Simulation summary

| Compound | Space group | System | Theory | Result |
|---|---|---|---|---|
| ZnAgLaAs2 | P21/m, No. 11 | - | DFT-r2SCAN | average volume per atom 23 Å³/atom |
| Th2YSi2 | P4/mbm, No. 127 | - | the RPA on the volume (on r2SCAN's orbitals) | equilibrium volume V_0 within the random phase approximation (RPA) 24.82 Å³/atom |
| Ag2CdSnTe4 | I-4 | - | DFT-HSE06 | theoretical band gap 0.8 eV |
| Sr3Zr2O7 | Cmcm | - | QSGW | minimum vertical gap E_g,dir in qsGW 7.15 eV |
| Ni2Sr3H9 | P-3m1, No. 164 | - | DFT-r2SCAN | magnetic moment per atom 0.0 μB/atom |
| AgZnGaS3 | Cm | - | AFQMC on cohesion (with the RPA's size correction) | E_coh (AFQMC) 3.47 eV per atom; fraction of the cohesive energy due to electron correlation 41.1 % |
| Ni3Sr4C5 | C2/m, No. 12 | (0 0 1) face, NM calculation | DFT-r2SCAN | surface energy σ 0.8 J m-2 |
| anti-Ruddlesden–Popper Bi2Ca4O | - | - | r2SCAN+rVV10 | mass density 5.40 g/cm^3; signed distance to the hull of all other phases (positive above) -65 meV atom⁻¹; cohesive energy 4.16 eV per atom |
| Al2SbAs | I-42d, No. 122 | - | r2SCAN+rVV10 | formation energy from the elements -0.4 eV per atom |
| Sr3InP3 | Pnma | - | DFT-r2SCAN | formation energy from the elements -1.2 eV per atom |
| Nb2TiC2 | R-3m, No. 166 | - | DFT-r2SCAN | mass density 6.83 g/cm^3; signed distance to the hull of all other phases (positive above) -14 meV atom⁻¹; cohesive energy 7.32 eV per atom; total DOS at the Fermi energy 0.23 per eV per atom |
| MgTeF6 | R-3, No. 148 | - | DFT-r2SCAN | B_0 17 GPa |